First-principles data

With r2SCAN meta-GGA, we obtain for FePt4 (I4/m) an E_f of -0.2 eV atom⁻¹.

With r2SCAN meta-GGA, we obtain for Sr₃Hf₂TiO₉ (P-3m1) an E_f of -3.6 eV atom⁻¹.

With r2SCAN meta-GGA, we obtain for La₃Rh₃Ga₈ (C2/m) an E_f of -0.8 eV atom⁻¹.

With r2SCAN meta-GGA, we obtain for LiTaOsSi (F-43m) an E_f of -0.5 eV atom⁻¹.

Calculations on MnAuTe₄ (P2/m) with r²SCAN+rVV10 yield an E_f of -0.2 eV atom⁻¹.

With r2SCAN meta-GGA, we obtain for YCuSb (P-6m2) an E_f of -0.8 eV atom⁻¹.

Calculations on Ba₃Rh₂Al₃ (Pnma) with r2SCAN meta-GGA yield an E_f of -0.4 eV atom⁻¹.

Calculations on KPdPaSe₃ (Cmcm) with r²SCAN+rVV10 yield an E_f of -1.4 eV atom⁻¹.

Calculations on Rb₂Np₃HfO₁₂ (R-3m) with r2SCAN meta-GGA yield an E_f of -3.0 eV atom⁻¹.

Calculations on LaInO3 (R-3c) with r2SCAN meta-GGA yield an E_f of -2.8 eV atom⁻¹.

Calculations on ordered MgIn₀.₂Ga₀.₈ (P4/mmm) with r2SCAN meta-GGA yield an E_f of -0.1 eV atom⁻¹.

With r²SCAN+U, we obtain for SrAcVO₄ (I4mm) an E_f of -3.2 eV atom⁻¹.

With r2SCAN meta-GGA, we obtain for TaRuGa (P-62m) an E_f of -0.4 eV atom⁻¹.

Calculations on Ti2Co3Al (Cmmm) with r2SCAN meta-GGA yield an E_f of -0.5 eV atom⁻¹.

With r²SCAN+rVV10, we obtain for Ag(BF₄)₂ (C2/m) an E_f of -2.6 eV atom⁻¹.

Calculations on YTa2Ru3 (P4/mmm) with r2SCAN meta-GGA yield an E_f of -0.5 eV atom⁻¹.

Calculations on LiAg₃Pt₂O₆ (C2/m) with r2SCAN meta-GGA yield an E_f of -0.8 eV atom⁻¹.

With r²SCAN+rVV10, we obtain for Ba₂La₃Te₆ (C2/m) an E_f of -1.9 eV atom⁻¹.

Calculations on C₁₀H₁₄Cl₂F₅N₃Ti (C2/c) with r²SCAN+rVV10 yield an E_f of -0.6 eV atom⁻¹.

With r2SCAN meta-GGA, we obtain for La₂Pt₃Al₉ (C2/c) an E_f of -0.9 eV atom⁻¹.

With r²SCAN+rVV10, we obtain for LiBaGaSb₂ (I-4m2) an E_f of -0.8 eV atom⁻¹.

With r²SCAN+U, we obtain for NaMo₂O₂(PO₄)(P₂O₇) (P2₁/c) an E_f of -2.3 eV atom⁻¹.

Calculations on CrNi₉Al₂ (P4/mmm) with r2SCAN meta-GGA yield an E_f of -0.3 eV atom⁻¹.

Calculations on CoTa₂O₆ (P321) with r²SCAN+U yield an E_f of -2.8 eV atom⁻¹.

With r2SCAN meta-GGA, we obtain for La2YMg2 (Cmmm) an E_f of 0.0 eV atom⁻¹.

Calculations on Ac2FeSnO6 (P21/c) with r²SCAN+U yield an E_f of -2.8 eV atom⁻¹.

Calculations on Nd₂Co₃Al₉ (Cmcm) with r2SCAN meta-GGA yield an E_f of -0.5 eV atom⁻¹.

With r2SCAN meta-GGA, we obtain for TiP₂O₇ (P2₁/c) an E_f of -2.7 eV atom⁻¹.

With r²SCAN+rVV10, we obtain for ScThI₆ (P-31m) an E_f of -1.4 eV atom⁻¹.

With r²SCAN+U, we obtain for Ca₆NpO₈ (Fm-3m) an E_f of -3.3 eV atom⁻¹.

Calculations on U₂(PO₄)₃ (Cc) with r²SCAN+U yield an E_f of -3.0 eV atom⁻¹.

Calculations on FrCoTaO₂F₄ (C2) with r²SCAN+U yield an E_f of -3.0 eV atom⁻¹.